Computed values

ZrTe$_4$ (zirconium telluride) in P4/mcc; DFT-HSE06; calculated VBM–CBM gap 0.0 eV